DFT results

low-density amorphous structure of InGaZnO4 at 5.53 grams per cubic centimetre, In atom (neighbours O at 2.11, 2.12, 2.14, 2.23, 2.29 and 2.32 Å; nearest metal Ga at 3.07 Å; 5.43 Å from the defect) at an O vacancy (charge +1; the missing O was bonded to 3 In; nearest metals In at 2.1 Å, In at 2.3 Å, In at 2.4 Å, Ga at 3.6 Å and Zn at 3.7 Å) by HSE06 on r2SCAN geometries (remark: a learned potential made the glass; this form is never the stable one in HSE06) => site-projected s spin magnetisation (PAW sphere) 0.004 electrons, on-site p spin magnetisation within the PAW radius 0.001 electrons, d-orbital spin population in the atom's PAW sphere 0.001 electrons